Co5NiPd2 in R3m | PBEsol+DMFT | largest local d moment surviving at long times in the paramagnet: 1.171 μ_B | max. instantaneous d moment: 1.751 μ_B
Nb2S5Se3W2 in Pm, point defect Te_Se (site 1 of 3), 1 in every 6 substituted | TM | mean density of states in a window of roughly ±0.4 eV centred on EF: 0.520 states/eV per atom
ordered In0.5Ga0.5As in R-3m, (11-20)-oriented surface, 3.9-Å-thick slab | DFT (PBEsol) | γ_surf: 0.49 J/m2
Co2Fe2Pd, (101) film, roughly 11 angstroms thick, using the ordered phase's crystallographic axes | DFT (PBEsol) | magnetic moment per atom: 1.84 μB/atom
GePdSe3 in C2/m | PBEsol0 | calculated widest band gap in the vicinity of the Fermi level: 2.216 eV | calculated energy separation between the highest filled and lowest empty states: 2.216 eV
ZrTiGe2O8 in P2, Al substituting for Ge (site 1 of 2), 1 in 4 | TM (remark: doubtful: it includes the strain energy of another functional's geometry) | ΔE_sub: -1.47 eV
Nb5MoC6 in P-62m | HSE06 hybrid DFT | isotropic aggregate VP: 7.845 km/s | polycrystalline transverse sound velocity: 4.084 km/s | θD from elastic constants: 608.8 K
Ag2Al2Cd3HgS8 in Pm | DFT-LDA (remark: doubtful: it includes the strain energy of another functional's geometry) | enthalpy of mixing ΔH_mix from the Ama2 end members AgCd2AlS4 and AgHg2AlS4: 1.369 meV/atom
BaCdOSe in P63mc, point defect Al_Cd, 1 in every 8 substituted | HSE06 hybrid DFT | calculated energy separation between the highest filled and lowest empty states: 0.000 eV
Cd3MgSeTe3 in Pm | DFT (PBEsol) | average volume per atom: 32.3 A^3/atom
Cd2HgS2Te6Zn5 in Amm2 | r2SCAN meta-GGA | effective mass of electrons: 0.10 m_e
SbSe4Sn2 in Fdd2, (100)-oriented surface, 10.4-Å-thick slab | DFT (PBEsol) | calculated bandgap energy: 0.00 eV